thermal ALD of Mo on Mo(110) using MoOF4 and H2, doses: 10 Pa for 2 s then 100 Pa for 10 s, with 5 s purges | a mean-field microkinetic model on RPBE//rev-vdW-DF2 (worse than guessing on published processes) (remark: this model missed its lab check; saturation is unsure, as dense layers rebuild the surface; no growth of Mo; that may be false, as this functional puts deposition too far uphill) | net growth per cycle (GPC) of Mo at 400 °C 0.087 atoms/nm²
thermal ALD of MoSi2 on Si-terminated tetragonal MoSi2(112) from MoO2Br2, then SiH3Cl, doses: 10 Pa for 2 s then 100 Pa for 10 s, with 5 s purges | a mean-field microkinetic model on rev-vdW-DF2 (worse than guessing on published processes) (remark: this model missed its lab check; some by-products' volatility is assumed; saturation is unsure, as dense layers rebuild the surface; no growth of MoSi2, with solid SiO2 favoured; that may be false, as this functional puts deposition too far uphill) | net growth per cycle (GPC) of Mo at 300 °C 0.00 atoms/nm² | net growth per cycle (GPC) of Si at 300 °C 0.00 atoms/nm²
three-step thermal ALD process for Mo2N with a MoOCl4 dose, a NH3 dose and a H2 dose, in that order, on Mo/N-terminated β-Mo2N(001), doses: 10 Pa for 2 s then 100 Pa for 10 s then 100 Pa for 10 s, with 5 s purges | a mean-field microkinetic model on rev-vdW-DF2 (worse than guessing on published processes) (remark: this model missed its lab check; the model lacks some of a nitride's states, so a lack of growth may be false; saturation is unsure, as dense layers rebuild the surface; no growth of Mo2N; that may be false, as this functional puts deposition too far uphill) | net growth per cycle (GPC) of Mo at 100 °C 0.00 atoms/nm² | net growth per cycle (GPC) of N at 100 °C 0.00 atoms/nm² | net growth per cycle (GPC) of Mo at 200 °C 0.00 atoms/nm² | net growth per cycle (GPC) of N at 200 °C 0.00 atoms/nm² | net growth per cycle (GPC) of Mo at 300 °C 0.00 atoms/nm² | net growth per cycle (GPC) of N at 300 °C 0.00 atoms/nm²
thermal ALD, film: Mo5Si3, starting surface: Mo5Si3(110), Si-terminated, pulse sequence: MoCl4, SiH2Cl2, doses: 10 Pa for 2 s then 100 Pa for 10 s, with 5 s purges | a mean-field microkinetic model on rev-vdW-DF2 (worse than guessing on published processes) (remark: this model missed its lab check; some by-products' volatility is assumed; self-limited growth, off the film's composition) | net growth per cycle (GPC) of Mo at 300 °C 0.88 atoms/nm² | net growth per cycle (GPC) of Si at 300 °C 1.8 atoms/nm²
thermal ALD of Mo3Si on Si-terminated Mo3Si(110) using Mo(N(CH3)2)4 followed by Si3H8, doses: 10 Pa for 2 s then 100 Pa for 10 s, with 5 s purges | a mean-field microkinetic model on optB88-vdW//rev-vdW-DF2 (worse than guessing on published processes) (remark: this model missed its lab check; growth from the precursor alone may be false; the model has no sink for the precursor's carbon, so any that stays limits growth; saturation is unsure, as dense layers rebuild the surface; no growth of Mo3Si, with solid C favoured; that may be false, as this functional puts deposition too far uphill; the precursor alone deposits more if its residues can form a compound; not yet steady) | net growth per cycle (GPC) of Mo at 300 °C 0.099 atoms/nm² | net growth per cycle (GPC) of Si at 300 °C 0.20 atoms/nm² | net growth per cycle (GPC) of Mo at 400 °C 0.11 atoms/nm² | net growth per cycle (GPC) of Si at 400 °C 0.22 atoms/nm²